Simulation summary

HISS run on oxygen vacancy with incorporated hydrogen near the interface of amorphous SiO2 on amorphous InGaZnO4, model 2, 6.6 Å into the a-InGaZnO4 from interface 1 (remark: one site in one model; one charge is only metastable; the passivant doesn't stay bonded at the defect; the defect moves or rebonds away from this site; an unsure charge correction; its depth differs with its charge; the same calculation in HSE06 missed its lab check) finished: trap energy ET − EV for the +3/+2 transition, with respect to the a-InGaZnO4 valence band = 5.87 eV
TASK run on F_i near the a-Al2O3/a-InGaZnO4 interface, depth 6.3 Å in amorphous InGaZnO4 measured from interface 2, bonds to 2 In in the +1 charge state and to 2 In and 1 Zn in the -1 state (remark: one site in one model; one charge is only metastable; includes a wider rearrangement of the stack; the defect moves or rebonds away from this site; not converged with the cell's size; its depth differs with its charge; the same calculation in HSE06 missed its lab check) finished: trap energy ET − EV for the 0/-1 transition, with respect to the a-InGaZnO4 valence band = -0.28 eV
HSE06 run on C substituting for O near the a-HfO2/a-InGaZnO4 interface, 3.7 Å into the a-InGaZnO4 from interface 2 (remark: one site in one model; one charge is only metastable; includes a wider rearrangement of the stack; an unsure charge correction; this method missed its lab check) finished: trap energy ET − EV for the +6/+5 transition, with respect to the a-InGaZnO4 valence band = 4.24 eV